Simulation summary

compound	symmetry	system	theory	remark	result
Ba<sub>2</sub>LuAsO<sub>6</sub>	Fm-3m	-	mBEEF	-	atomic volume 13.6 Å3/atom
AlN	R3m	uniaxial [0001] strain of +1.6%	DFT (PBEsol)	-	energy difference ΔE with respect to the unstrained lattice 3.130 meV/atom; tension-positive uniaxial stress 6.127 GPa
BaCu<sub>2</sub>GeS<sub>3</sub>Se	P1	-2% biaxial strain parallel to (100)	rVV10	-	calculated band gap E<sub>g</sub> 0.75 eV
GeSbSe<sub>3</sub>	R-3	-	SevenNet-0+D3(BJ) (machine-learned potential)	-	min. optical phonon freq. at Γ (imag. as negative) 37.65 cm-1
RhSi<sub>2</sub>	Fm-3m	-	DFT (PBEsol)	-	incompressibility 177 GPa
TaRhAgCu	F-43m	on the lattice of TaRhCoCu	r2SCAN meta-GGA	-	density of states N(E) averaged over approximately E<sub>F</sub> ± 0.2 eV 0.799 states/eV per atom; average electron speed at the Fermi level 2.960 10⁵ m/s
MgBi<sub>2</sub>HfO<sub>6</sub>	R3	-	DFT (PBEsol)	-	atomic volume 13.4 Å3/atom
Ca<sub>3</sub>MgO<sub>4</sub>	Cmmm	uniaxial [001] strain of -1.6%	MACE-MPA-0+D3(BJ) (machine-learned potential)	-	atomic volume 12.6 Å3/atom
Hf<sub>2</sub>TaReS<sub>4</sub>Se<sub>4</sub>	C2/m	-	rVV10	-	min. optical phonon freq. at Γ (imag. as negative) -103.0 cm-1
NaBC	P63/mmc	+3% biaxial strain in the (0001) plane, other dimensions held	DFT-LDA	-	energy difference ΔE with respect to the unstrained lattice 28.73 meV/atom; average in-plane stress (tensile positive) 15.75 GPa
Hg2Ag3	C2/m	-	HSE12s	-	calculated band gap E<sub>g</sub> 0.00 eV
Y2CuZnBi2O2	P-4m2	-	DFT-LDA	without LO-TO splitting	ω<sub>max</sub>(Γ) 516 cm-1
Ba<sub>3</sub>SrTaNbS<sub>9</sub>	P3m1	-	DFT (PBEsol)	-	calculated minimum direct energy gap 0.463 eV
Li<sub>2</sub>SiN<sub>2</sub>	I4/mmm	-	PET-OMat-S (machine-learned potential)	-	E<sub>form</sub> -0.43 eV per atom
Sc<sub>3</sub>N<sub>2</sub>	P-3m1	+1% biaxial strain parallel to (0001)	DFT (PBEsol)	-	min. optical phonon freq. at Γ (imag. as negative) 151.7 cm-1
Cs<sub>6</sub>H<sub>4</sub>IBr	C2/m	-	HSE06 hybrid DFT	-	calculated minimum direct energy gap 3.727 eV
Mg2Si	Fm-3m	-2% biaxial strain in the (111) plane	SevenNet-0+D3(BJ) (machine-learned potential)	-	energy difference ΔE with respect to the unstrained lattice 5.707 meV/atom; average in-plane stress (tensile positive) -2.279 GPa
YSc<sub>2</sub>InP	P4/mmm	-	r2SCAN meta-GGA	-	a-axis length 4.913 Å; unit cell dimension c 5.208 Å; calculated density 4.288 g/cm³; average nearest-neighbour interatomic distance 2.689 Å; average distance from P to its 6 nearest neighbors 2.506 Å
CdHg2S2Se	Cmc21	-	PET-OMAD-S (machine-learned potential)	-	min. optical phonon freq. at Γ (imag. as negative) 22.85 cm-1; average lattice thermal conductivity at 300 K 0.750 W/mK; mean phonon thermal conductivity κ<sub>ph</sub> at 300 K, excluding phonon-isotope scattering 0.753 W/mK
Ba<sub>3</sub>CaTe<sub>4</sub>	Cmmm	-2% biaxial strain parallel to (001)	r²SCAN0	-	calculated minimum direct energy gap 3.046 eV
SrCaNI	P-3m1	-	WC	doubtful	hole effective mass (harmonic mean over directions) 4.043 m0
Ca2LaSc	P4mm	on the lattice of Ca2LaY	DFT (PBEsol)	-	density of states N(E) averaged over approximately E<sub>F</sub> ± 0.2 eV 1.425 states/eV per atom; average electron speed at the Fermi level 1.376 10⁵ m/s; Drude plasma energy ħω_p averaged over directions 1.723 eV; unscreened plasma energy in the basal plane 1.752 eV; c-axis Drude plasma frequency 1.662 eV; mean ρ<sub>0</sub> × λ over crystal directions 38.66 10⁻¹⁶ Ω m²
Ta<sub>3</sub>Ir<sub>5</sub>	Amm2	-	r2SCAN meta-GGA	without LO-TO splitting	ω<sub>max</sub>(Γ) 212 cm-1
La<sub>2</sub>MnCo<sub>3</sub>Ge<sub>4</sub>	C222	-	DFT (PBEsol)	doubtful	magnetic moment per atom 0.08 Bohr magnetons per atom